crystal & symmetry & case & method & electron affinity (EA) [eV] \\
\hline
Sn6SSe5 & C2/m & (010) surface, 12.6 Å film & r²SCAN & 3.77 \\
PbSbO2I & - & (110) film, about 11 Å thick (on the ordered crystal's own axes) & rMS-RPBEl & 3.25 \\
Cs2LiCrBr6 & P-3m1 & (10-10) surface, 6.4 Å film & r²SCAN & 3.64 \\
BeZn3Te4 (100) & I-42m & 14.9-Å-thick slab & HSE06 & 4.22 \\
Y2CI2 & P-3m1 & freestanding sheet, 2 layers thick & optB88-vdW & 4.87 \\
Rb2AgNbS4 & - & thin film exposing the (010) face, thickness of about 14 Å, with substitution of the outermost S by O & HISS+SOC & 1.93 \\
Ga3AlP3Sb (11-20) & R3m & 9.9-Å-thick slab & r²SCAN & 4.26 \\
SrBeSbH (11-20) & P3m1 & 12.6-Å-thick slab & r²SCAN+D3(BJ)-ATM & 2.99 \\
Ga2SnTe & I-42d & (110) surface, 13.1 Å film & HISS+SOC & 3.88 \\
lithium aluminum selenide (110) & I-42d & 10.3-Å-thick slab & HSE06 & 3.13 \\
Ag2ZnIn2S5 (010) & Cm & 4.0-Å-thick slab & GGA-PBEsol & 4.15 \\
K2AgVS4 (010) & Fddd & 6.4-Å-thick slab & HSE06 & 3.00 \\